First-principles data

At the r²SCAN+rVV10 level, Ba6SnO2 [C2/m] shows a ρλ along the worst axis of 153 ×10⁻¹⁶ Ω m² and a current spin polarisation P of 26 %.
At the r2SCAN meta-GGA level, AuTi4SiC2 [P-6m2] shows a ρλ along the worst axis of 24.4 ×10⁻¹⁶ Ω m².
According to r2SCAN meta-GGA, NbRh2Si [P4/mmm] has a ρλ along the worst axis of 17.0 ×10⁻¹⁶ Ω m².
At the r2SCAN meta-GGA level, Ni6AlSn [P4/mmm] shows a ρλ along the worst axis of 35.5 ×10⁻¹⁶ Ω m².